Compound  Symmetry  Method  Remark  Density of states within about 0.4 eV of the Fermi level [states/eV per atom]
Ag5In2Sn  Pmmm, no. 47  DFT (LDA)  doubtful: the k-mesh, or the interpolation on it, may be too coarse  0.332